Computed values

1. wurtzite GaN (P63mc), (10-10) surface, 11.0 Å film: PBEsol average distance from each atom to its closest neighbor 1.892 Å, vertical distance between the film's topmost and bottommost nuclei 9.148 Å, shortest interatomic distance 1.812 Å
2. ordered AlP0.6As0.4(11-20) surface (R3m), film 7.9 angstroms in thickness: r2SCAN electron affinity 4.3 eV